First-principles data

Al2 As2 K2 O7 [R$\bar{3}$m] was studied in r2SCAN meta-GGA, where its electronic permittivity by r2SCAN equals 2.70.